- CsNaTeBr4Cl2 [C2]: hybrid DFT (HSE06) mean distance between the cesium site and the 6 closest atoms 3.637 Å
- Hf2Nb5VS12 [P1]: hybrid DFT (HSE06) ΔHf -1.2 eV/atom
- intermetallic Ag2Zn [I4/mmm, no. 139], -1.2% equibiaxial strain in (100): optB88-vdW D(E) averaged from about 0.2 eV below to about 0.2 eV above EF 0.283 states/eV per atom, average electron speed at the Fermi level 11.64 10⁵ m/s, avg. in-plane stress (+ = tension) -0.963 GPa
- RbMg4PAs2 [P4/mmm]: DFT (r2SCAN) (remark: doubtful) average electron effective mass 0.38 m₀
- Zr2IClBr4 [Pm, no. 6]: rVV10 average volume per atom 32 Å3/atom
- In4P2AsSb [P3m1, no. 156], -2% equibiaxial strain in (0001): vdW-DF2 (remark: without LO-TO splitting) maximum zone-center phonon frequency (no LO-TO splitting) 275 cm⁻¹
- intermetallic MgPdZn2 [I4/mmm, no. 139]: hybrid DFT (HSE06) elastic stiffness constant C13 64.47 GPa, elastic stiffness constant C33 150.4 GPa, elastic stiffness constant C44 71.21 GPa, Poisson's ratio from the Hill-averaged bulk and shear moduli 0.321
- intermetallic YCuIn3 [Fmm2, no. 42]: HISS+SOC average volume per atom 23 Å3/atom